Computed values

Within r2SCAN+rVV10, C₆H₁₂Cl₄Hg₂N₄ (Fddd, #70) is found to have a number of 5d electrons per mercury atom in filled states of 9.9, a VBM-referenced center of mass of the occupied Hg 5d partial DOS of -5.57 eV, a number of 2p electrons per carbon atom in filled states of 2.8, a VBM-referenced center of mass of the occupied C 2p partial DOS of -5.67 eV, a number of 2p electrons per nitrogen atom in filled states of 3.6 and a VBM-referenced center of mass of the occupied N 2p partial DOS of -4.25 eV.
Within DFT (r2SCAN), HfTaN₃ (Pnma, #62) is found to have a Bader volume averaged over Hf sites of 9.9 Å3, a Bader volume averaged over Ta sites of 9.5 Å3 and a Bader volume averaged over N sites of 11.1 Å3.